Simulation summary

La3InAl8 [R3m] / DFT (r2SCAN) / nearest neighbours (Al–Al): 2.81 Å / nearest neighbours (La–Al): 3.27 Å / nearest neighbours (In–Al): 3.31 Å
K2CuPdF6 [#139] / r2SCAN+U / nearest neighbours (Cu–F): 1.92 Å / nearest neighbours (Pd–F): 2.13 Å / nearest neighbours (K–F): 2.88 Å
Y3Ir2PtZn3 [#189] / DFT (r2SCAN) / nearest neighbours (Pt–Zn): 2.65 Å / nearest neighbours (Ir–Zn): 2.72 Å / nearest neighbours (Y–Ir): 2.90 Å
PaTaO5 [#15] / DFT (r2SCAN) / nearest neighbours (Ta–O): 1.97 Å / nearest neighbours (Pa–O): 2.03 Å
K6MnTe4 [P63mc] / r2SCAN+rVV10 / nearest neighbours (Mn–Te): 2.77 Å / nearest neighbours (K–Te): 3.41 Å
CaPb3Zr4O12 [#1] / DFT (r2SCAN) / nearest neighbours (Zr–O): 2.03 Å / nearest neighbours (Ca–O): 2.43 Å / nearest neighbours (Pb–O): 2.45 Å
NASICON-type KSn2(PO4)3 / DFT (r2SCAN) / nearest neighbours (P–O): 1.53 Å / nearest neighbours (Sn–O): 2.02 Å / nearest neighbours (K–O): 2.70 Å
Ag6AuF12 [#2] / DFT (r2SCAN) / nearest neighbours (Au–F): 1.95 Å / nearest neighbours (Ag–F): 2.05 Å
CsAlTiO4 [#44] / DFT (r2SCAN) / nearest neighbours (Al–O): 1.70 Å / nearest neighbours (Ti–O): 1.79 Å / nearest neighbours (Cs–O): 3.19 Å
Li4CuAl3O8 [R-3m] / DFT (r2SCAN) / nearest neighbours (Al–O): 1.91 Å / nearest neighbours (Cu–O): 1.97 Å / nearest neighbours (Li–O): 2.06 Å
PdCu3Zn4 [#123] / DFT (r2SCAN) / nearest neighbours (Cu–Zn): 2.53 Å / nearest neighbours (Pd–Zn): 2.59 Å
Fr3YS3 [#12] / r2SCAN+rVV10 / nearest neighbours (Y–S): 2.55 Å / nearest neighbours (Fr–S): 3.42 Å
Eu5Pd2 [C2/c] / DFT (r2SCAN) / nearest neighbours (Eu–Pd): 3.00 Å
YAg2Sn3Se6 [#12] / r2SCAN+rVV10 / nearest neighbours (Ag–Se): 2.85 Å / nearest neighbours (Y–Se): 2.85 Å / nearest neighbours (Sn–Se): 2.89 Å
K5U2Cl12 [C2/m] / r2SCAN+U / nearest neighbours (U–Cl): 2.73 Å / nearest neighbours (K–Cl): 3.04 Å
MnIrO4 [#65] / r2SCAN+U / nearest neighbours (Mn–O): 1.90 Å / nearest neighbours (Ir–O): 1.92 Å